Simulation summary

DFT-HSE06 gives LaHfO₂N (space group I2₁2₁2₁) a magnetic moment of 0.00 μB per atom. DFT-HSE06 predicts that CaPb2OsO6 (space group P21/c) has a band gap by HSE06 of 0.26 eV.